Calculated properties

| Compound | Symmetry | Theory | Result |
|---|---|---|---|
| orthorhombic Rb2CuCrS4 | Fddd, no. 70 | r2SCAN+rVV10 | mean Bader basin volume (Rb) 27.3 Å³; mean Bader basin volume (Cu) 13.2 Å³; mean Bader basin volume (Cr) 9.9 Å³; mean Bader basin volume (S) 31.7 Å³ |
| monoclinic Mg7Pd2Ga2 | C2/m, no. 12 | r2SCAN meta-GGA | mean Bader basin volume (Mg) 7.8 Å³; mean Bader basin volume (Pd) 42.2 Å³; mean Bader basin volume (Ga) 31.8 Å³ |
| La11Fe4Ge6 | C2/m | r2SCAN meta-GGA | mean Bader basin volume (La) 26.1 Å³; mean Bader basin volume (Fe) 20.1 Å³; mean Bader basin volume (Ge) 33.3 Å³ |
| La10In3Sn3 | P-62m | r2SCAN meta-GGA | mean Bader basin volume (La) 29.7 Å³; mean Bader basin volume (In) 43.8 Å³; mean Bader basin volume (Sn) 43.3 Å³ |
| monoclinic K2CeUS4 | P2/m, no. 10 | r2SCAN+rVV10 | mean Bader basin volume (K) 21.1 Å³; mean Bader basin volume (Ce) 20.7 Å³; mean Bader basin volume (U) 21.7 Å³; mean Bader basin volume (S) 33.8 Å³ |
| orthorhombic RbAgCu2Br4 | I222, no. 23 | r2SCAN+rVV10 | mean Bader basin volume (Rb) 26.8 Å³; mean Bader basin volume (Ag) 22.8 Å³; mean Bader basin volume (Cu) 17.7 Å³; mean Bader basin volume (Br) 34.4 Å³ |
| NbCoRhPt | Pmmm | r2SCAN meta-GGA | mean Bader basin volume (Nb) 12.0 Å³; mean Bader basin volume (Co) 11.2 Å³; mean Bader basin volume (Rh) 15.5 Å³; mean Bader basin volume (Pt) 18.1 Å³ |
| monoclinic SrGeAs2 | C2/c, no. 15 | r2SCAN+rVV10 | mean Bader basin volume (Sr) 20.4 Å³; mean Bader basin volume (Ge) 18.7 Å³; mean Bader basin volume (As) 33.1 Å³ |